First-principles data

We ran r²SCAN+rVV10 on Mg2HgZnPo4 (Pmn21) and found that its magnetic moment is 0.00 μB/atom.
When Hf3Rh2C2 (I4/mmm) is calculated with r2SCAN meta-GGA, the magnetic moment is 0.00 μB/atom.
When CsBi2CuS4 (Cmc21) is calculated with GGA-PBE, the magnetic moment is 0.00 μB/atom.
We ran r²SCAN+rVV10 on Tl$_{2}$TeS$_{3}$ (Pnma) and found that its magnetic moment is 0.00 μB/atom.
We ran r2SCAN meta-GGA on Tm4MgS7 (P63) (remark: 4f moments left out) and found that its magnetic moment is 0.00 μB/atom.
We ran r2SCAN meta-GGA on Ti$_{4}$VSiSb$_{2}$ (I4/mcm) and found that its magnetic moment is 0.00 μB/atom.
When Pu$_{2}$RuCd (P4/mmm) is calculated with GGA-PBE, the magnetic moment is 1.12 μB/atom.
When CsDySe2 (P63/mmc) is calculated with r²SCAN+rVV10 (remark: 4f moments left out), the magnetic moment is 0.00 μB/atom.